Simulation summary

compound  space group  method  result
In14AgMg  P4/mmm  r2SCAN  plasma frequency 7.40 eV; Fermi-surface rms average of vF 12.1 ×10⁵ m/s; λ × ρ0 11.5 ×10⁻¹⁶ Ω m²; minimum plasma frequency 6.89 eV; largest principal plasma frequency 7.65 eV; figure of merit ρλ along the optimal transport axis 11.0 ×10⁻¹⁶ Ω m²
CuCa2Si  P2_1/m  r2SCAN  total magnetic moment per atom 0.08 μB per atom
ZnRh5Ni2Y2  P4/mbm  r2SCAN  average QTAIM atomic volume of Y 13.5 Å^3; average QTAIM atomic volume of Ni 11.8 Å^3; average QTAIM atomic volume of Rh 18.3 Å^3; average QTAIM atomic volume of Zn 13.6 Å^3
RbLiOsCl6  P312  HSE06  calculated band-gap energy 1.52 eV
CuTi4O2  Cmcm  r2SCAN  ε2^inter(0.5 eV) 52; ε2^inter(0.75 eV) 55; ε2^inter(1 eV) 39; ε2^inter(1.25 eV) 33; ε2^inter(1.5 eV) 26; ε2^inter(2 eV) 20
SnNbZr  I4/mmm  r2SCAN  DOS(EF) 0.50 per eV per atom
PtRh4Ca2B4  Fmmm  r2SCAN  Rh 4d orbital occupancy per atom 8.3; centroid of the occupied Rh 4d PDOS (EF = 0) -3.53 eV; Pt 5d orbital occupancy per atom 8.8; centroid of the occupied Pt 5d PDOS (EF = 0) -4.58 eV; B 2p orbital occupancy per atom 2.5; centroid of the occupied B 2p PDOS (EF = 0) -4.24 eV
Zn3LaAs3  P6_3/m  r²SCAN+rVV10 shifted to the HSE06 gap  calculated excess of the optical onset over the energy gap 0.37 eV; direct optical absorption onset E_onset at 10 μm⁻¹ 1.66 eV; linear absorption coefficient (direct transitions, 589 nm) 13 per μm; limiting efficiency of a 0.5-micrometre-thick solar cell based on the direct absorption spectrum 20.5 %